Computed values

Formula, Symmetry, Case, Functional, Remark, Result
MgHfN2, R-3m, temperature: 300, "Boltzmann equation in PET-MAD, on a structure that the potential relaxed and DFT didn't", -, "orientationally averaged κph at room temperature from the BTE with MLIP force constants 18.25 W/m-K; lattice thermal conductivity along the most conductive direction at room temperature from the Boltzmann transport equation with a machine-learned potential 20.53 W/m-K; lowest principal lattice thermal conductivity (LTC) at room temperature from a phonon BTE calculation with a machine learning potential (MLP) 13.71 W/m-K; κph anisotropy ratio (max/min, 300 K, MLFF + BTE) 1.50; Tr(κL)/3 of the isotope-pure crystal at room temperature from the phonon Boltzmann equation with an ML interatomic potential 18.55 W/m-K; mean ratio of phonon linewidth to phonon frequency at room temperature from the Boltzmann equation with MLIP force constants 1.83 %"
Sr2HgSn, Fm-3m, -, r2SCAN, -, crystallographic density Dx 6.29 g/cm^3; energy relative to the most stable decomposition products -38 meV per atom; atomisation energy per atom 2.57 eV per atom
Li3SnTe, P4/nmm, "wavelength: 555, thickness: 200", "PBEsol, from the optical spectrum", -, ħω_p (Drude) 4.21 eV
(112)-oriented tetragonal scheelite BiVO4 surface, -, -, r²SCAN+rVV10, -, surface energy γ 0.71 J m⁻²
VC, P63/mmc, -, r²SCAN+rVV10, -, total magnetic moment per atom 0.00 μB/atom
LiAg2Ge, Fm-3m, spin-orbit: if heavy, linear response in r²SCAN, -, EPC constant λ 0.52
Sc3GaC, Pm-3m, -, r2SCAN, -, average volume per atom 17.8 Å³/atom
Pt2InTe3, P-3m1, -, r²SCAN+rVV10, -, heat of formation -0.48 eV per atom
Sc2Al4WO12, R-3, -, r2SCAN, -, total magnetic moment per atom 0.00 μB/atom
La3RhO, Pnma, spin-orbit: if heavy, r2SCAN, -, "r2SCAN square-wire resistivity ρ (w = 8 nm, T = 300 K, any SOC correction included) 319.9 micro-ohm cm"
NaAgCu2O4, P-1, -, Boltzmann equation in r²SCAN+U, without scattering by spins, "lattice thermal conductivity anisotropy κ_max/κ_min at room temperature (r2SCAN+U) 3.2; smallest eigenvalue of the κ_lat tensor (r2SCAN+U, T = 300 K) 6.14 W/m-K; r2SCAN+U BTE lattice thermal conductivity κ_lat at room temperature, averaged over x, y and z 12.21 W/m-K"
LaTa2O5N, P21, -, r2SCAN, -, compression modulus 178 GPa
TaGe2, P6222, "wavelength: 633, thickness: 10", "r²SCAN, for the best-conducting or the mean polarisation", above a zero of ε1 at 0.74 eV that is too damped to count, lowest plasmon energy for the most conductive or the average polarisation 19.71 eV
AgSi2P3, Cc, "temperature: 600, bands: hse06, carriers: electrons, doping: 19", phonons at Γ and the response to a field (r²SCAN+rVV10), -, zero-frequency dielectric constant ε(0) given to AMSET 14.4; effective phonon energy for polar optical scattering 47 meV
CuNi5S4, C2, "(100) surface, no spin", PBEsol, -, surface energy γ 0.89 J m⁻²
LiNi4O5, C2/m, -, r2SCAN, -, average volume per atom 8.8 Å³/atom
brannerite-type MgV2O6, -, -, DD-r²SCANH, -, minimum direct energy gap less the fundamental gap with the dielectric-dependent hybrid DD-r²SCANH 0.01 eV
Ti2V3C5, R-3m, -, PBEsol with the coupling to phonons, -, electronic specific heat coefficient γ 18.01 mJ/(mol K²)
Mg12HfV4O18, P2/m, -, r²SCANh, -, largest atomic magnetic moment 2.05 Bohr magnetons; saturation magnetization 0.00 T
CdBe4Te5, I-4m2, -, r²SCAN+rVV10, -, average volume per atom 24.7 Å³/atom
W2B3, R-3m, -, r²SCAN+rVV10, -, compression modulus 319 GPa
Ho2TcH6, Fm-3m, -, r2SCAN, -, average volume per atom 9.8 Å³/atom
MoRuB4, Pmma, -, r2SCAN, -, crystallographic density Dx 7.29 g/cm^3; energy relative to the most stable decomposition products 7 meV per atom; atomisation energy per atom 6.49 eV per atom; N(EF) 0.17 per eV per atom
La4IrO7, C2/m, -, r2SCAN, -, compression modulus 126 GPa